DFT results

NaSr3Hf2Ta3N10 in P1 by DFT (r2SCAN) -> total magnetic moment per atom 0.00 μ_B/atom
Cs2SrSiO4 in P21/m by DFT (r2SCAN) -> total magnetic moment per atom 0.00 μ_B/atom
TiZnAl17As19 in P1 by r2SCAN+rVV10 -> total magnetic moment per atom 0.00 μ_B/atom
GdZr3N4 in No. 221 by DFT (r2SCAN) -> total magnetic moment per atom 0.00 μ_B/atom